## Tl<sub>6</sub>TaNbO<sub>8</sub> (Amm2, No. 38)
RPBE results
ΔH<sub>f</sub>: -1.6 eV atom⁻¹